{"compound": "rutile SnO2", "space_group": "P42/mnm", "method": "PBEsol+D3(BJ)", "remark": "doubtful: it includes the strain energy of another functional's geometry", "energy difference ΔE with respect to the Cc phase [meV per atom]": -538.8}